formula  symmetry  system  theory  result  measured
defect chalcopyrite In2CdSe4  -  -  GGA-PBE  conduction-band effective mass 0.12 m0  In2CdSe4 (phase not stated): electron mass = 0.15 m_e
rhombohedral scandium indium nitride Sc6InN7  No. 166  (0001) biaxial strain, ε∥ = +2%, ε⊥ = 0  GGA-PBEsol  strain energy per atom 13.90 meV per atom; avg. in-plane stress (+ = tension) 9.675 GPa  -
hexagonal molybdenum rhenium selenide MoReSe4  No. 187  under 2 GPa  DFT-LDA  mean density of states in a window of roughly ±0.2 eV centred on EF 0.504 states/eV per atom  -
hexagonal Mg4AsBr5  No. 189  lattice fixed to that of Mg4AsCl5  GGA-PBEsol  mean NN distance 2.515 Å; average distance from the Br site to its 3 nearest neighbors 2.576 Å  -
CuSiSb2  P4/mmm  at 2 GPa  GGA-PBEsol  lattice parameter a 3.243 Å; length of lattice vector c 7.244 Å; volumetric mass density 7.307 g/cm^3; mean NN distance 2.894 Å; shortest Sb–neighbor distance in the first coordination shell 2.866 Å; longest Sb–X distance (X = first-shell neighbor) 3.438 Å  -
CuPt-type In0.5Ga0.5As  -  -  GGA-PBE  frequency of the lowest Γ-point optical mode (negative values denote imaginary frequencies) 49.00 cm^-1  -
CdI2-type HfS2  -  -1.5% isotropic strain within the (0001) plane  MACE-MPA-0+D3(BJ) (machine-learned potential)  cell volume per atom 21.1 A^3/atom  -
LiCa3VO6  R-3c  -  PBE+U  cell volume per atom 11.9 A^3/atom  -